First-principles data

DFT-r2SCAN predicts that Hf₂CSn [R3m, rhombohedral] has a room-temperature resistivity of 14 μΩ·cm.
DFT-PBEsol predicts that SrAg4In [F-43m] has a room-temperature resistivity of 20 μΩ·cm.
DFT-PBEsol gives CoGaSn [F4̄3m, cubic] a room-temperature resistivity of 13 μΩ·cm.
DFT-PBEsol gives La₃AlO [Pm3̄m, cubic] (applied [110]–[001] shear of +2.25%) a room-temperature resistivity of 21 μΩ·cm.
DFT-PBEsol predicts that CaYSb [P4/nmm, tetragonal] (in the CaScSb lattice) (remark: doubtful) has a room-temperature resistivity of 149 μΩ·cm.
DFT-r2SCAN gives Hf2Nb2Cu [I4/mmm] a room-temperature resistivity of 31 μΩ·cm.
DFT-PBEsol gives ZrCoAl₅ [P4/mmm, tetragonal] a room-temperature resistivity of 10 μΩ·cm.
DFT-PBEsol gives Ti4CP2N [P-3m1] a room-temperature resistivity of 29 μΩ·cm.